Rh-Co-Al compound RhCoAl$_{2}$ (Fm$\bar{3}$m, no. 225), Ru$_{Co}$ center, 1 out of 8 by MACE-MPA-0 (machine-learned potential) => substitution energy -0.37 eV
indium gallium aluminum nitride In$_{3}$GaAl$_{3}$N$_{7}$ (R3m, no. 160), neutral V$_{In}$ center (site 3 of 3), 42-atom cell, chemical potentials of the pure elements by optB88-vdW (remark: doubtful: it includes the strain energy of another functional's geometry) => formation energy 5.57 eV
Ta-Mn-Rh compound Ta$_{5}$Mn$_{4}$Rh (P4/mmm, no. 123), (110) face, slab thickness = 8.5 Å by HSE06 (remark: doubtful: it includes the strain energy of another functional's geometry) => surface energy σ 3.12 J m-2
orthorhombic magnesium germanium nitride (Pna2$_{1}$, no. 33), P$_{N}$ center (site 2 of 2), 1 out of 16 by r2SCAN => substitution energy 2.15 eV